DFT results

We ran SevenNet-0 (machine-learned potential) on the (11-20) facet of Hf2CN4 [P-3m1, No. 164] (5.3 Å film) and found that its surface energy is 1.23 J/m². We ran r2SCAN meta-GGA on the (110) facet of Sc5Ir4Ga [P4/mmm, No. 123] (6.8 Å film) and found that its surface energy is 1.76 J/m². When the (100) facet of RaBe2P2 [I4/mmm, No. 139] (9.4 Å film) is calculated with HSE06 hybrid DFT, the surface energy is 0.87 J/m². When the (10-10) facet of Ca3Pt2In3 [P-62m, No. 189] (6.4 Å film) is calculated with vdW-DF-cx (remark: doubtful: it includes the strain energy of another functional's geometry), the surface energy is 1.05 J/m². We ran HSE06 hybrid DFT on the (100) facet of BaMoO4 [P21/m, No. 11] (13.8 Å film) and found that its surface energy is 0.34 J/m². When the (100) facet of Ti2PdSi2 [P4/mbm, No. 127] (12.4 Å film) is calculated with MACE-MPA-0 (machine-learned potential), the surface energy is 1.99 J/m². We ran DFT (PBEsol) on the (10-10) facet of Sc3PdAl3Si2 [P-62m, No. 189] (22.8 Å film) and found that its surface energy is 1.54 J/m². When the (010) facet of BeZnTe2 [Pna21, No. 33] (8.2 Å film) is calculated with PBEsol+U (remark: doubtful: it includes the strain energy of another functional's geometry), the surface energy is 0.37 J/m². When the (010) facet of RbNa2H3 [Immm, No. 71] (9.5 Å film) is calculated with SOGGA (remark: doubtful: it includes the strain energy of another functional's geometry), the surface energy is 0.23 J/m². When the (110) facet of Ag2HgGeS2Se2 [Fmm2, No. 42] (14.4 Å film) is calculated with r²SCAN+SOC (remark: doubtful: it includes the strain energy of another functional's geometry), the surface energy is 0.44 J/m². We ran r²SCAN+SOC on the (100) facet of Sc5AsTe5 [C2/m, No. 12] (18.1 Å film) (remark: doubtful: it includes the strain energy of another functional's geometry) and found that its surface energy is 0.97 J/m². We ran r2SCAN meta-GGA on the (110) facet of Hf5RuRh4 [P4/mmm, No. 123] (9.3 Å film) and found that its surface energy is 1.71 J/m². When the (110) facet of VPd2Au2 [I4/mmm, No. 139] (5.9 Å film) is calculated with DFT (PBEsol), the surface energy is 1.76 J/m². When the (11-20) facet of ZrCuSn [P-6m2, No. 187] (8.8 Å film) is calculated with DFT (PBEsol), the surface energy is 1.60 J/m². When the (010) facet of TiNb2Mo3 [Cmm2, No. 35] (11.3 Å film) is calculated with HSE06 hybrid DFT (remark: doubtful: it includes the strain energy of another functional's geometry), the surface energy is 2.70 J/m². When the (001) facet of Sc4O5 [I4/m, No. 87] (6.5 Å film) is calculated with r2SCAN meta-GGA, the surface energy is 1.07 J/m². We ran PET-MAD-S 1.6 (machine-learned potential) on the (101) facet of Sr2Ag [I4/mcm, No. 140] (15.8 Å film) and found that its surface energy is 0.45 J/m². When the (11-20) surface of HfTeH2 [R3m] (5.3 Å film) is calculated with LAK (remark: doubtful: it includes the strain energy of another functional's geometry), the surface energy is 0.45 J/m². We ran r2SCAN meta-GGA on the (100) surface of NpAsTe [P4/nmm] (4.1 Å film) and found that its surface energy is 0.40 J/m². We ran mBEEF on the (110) surface of TiCoNiCu [P4mm] (4.2 Å film) (remark: doubtful: it includes the strain energy of another functional's geometry) and found that its surface energy is 1.85 J/m². We ran MS1 on the (010) facet of Ni3Si4 [C2/m, No. 12] (5.4 Å film) (remark: doubtful: it includes the strain energy of another functional's geometry) and found that its surface energy is 1.92 J/m². We ran DFT (PBEsol) on the (110) facet of La3AuS6 [P-1, No. 2] (14.2 Å film) (remark: doubtful: the cells may differ in a second way, such as a distortion that only some of them made, so their differences needn't come from the stated change) and found that its surface energy is 0.56 J/m². When the (010) facet of NiCuAl [Cmcm, No. 63] (5.9 Å film) is calculated with DFT (PBEsol), the surface energy is 2.09 J/m². We ran r2SCAN meta-GGA on the (110) facet of Ti3PN [Cmcm, No. 63] (9.1 Å film) and found that its surface energy is 2.39 J/m².